Computed values

r2SCAN+rVV10 run on clean (111) surface of platinum, 3-hexyne adsorbed, 1.07 nm² cell (remark: its electronic state is in doubt) finished: d(C_ads–Pt_surf), shortest = 2.01 Å, relative lengthening of the adsorbate's most stretched C-C bond on adsorption = 16 %, Bader charge of the adsorbate = 0.02 e